Calculated properties

1. a-InGaZnO4 (cooling rate 3 K/ps), O atom (bonded to 3 In and 1 Zn; to 3 In without the defect; 3.69 Å from the defect) at an O vacancy holding one H (charge -1; as H on metal; the missing O was bonded to 1 In, 1 Ga and 2 Zn; nearest metals Zn at 1.6 Å, Zn at 1.9 Å, Ga at 2.2 Å, In at 2.6 Å and Ga at 3.0 Å): HSE06 on r2SCAN geometries (remark: such values missed their lab check; a learned potential made the glass; metals trap two of the electrons, and in HSE06 such forms are almost never as stable as charge +1) ¹⁷O NMR quadrupolar coupling parameter C_Q 2.22 MHz